orthorhombic Ge2N2O (space group Cmc2_1), vacancy on the nitrogen sublattice by r²SCAN with HSE06 band edges (remark: further charges may be stable) => transition level above valence band (+3/+1) 0.42 eV, transition level below conduction band (+3/+1) 4.01 eV, transition level above valence band (+1/0) 2.56 eV, transition level below conduction band (+1/0) 1.87 eV, transition level above valence band (0/-1) 2.79 eV, transition level below conduction band (0/-1) 1.64 eV